1. KI5O13 [P1]: r²SCAN+rVV10 atomic volume 15.9 Å³/atom
2. nickel polonide [P63/mmc]: r²SCAN atomic volume 20.2 Å³/atom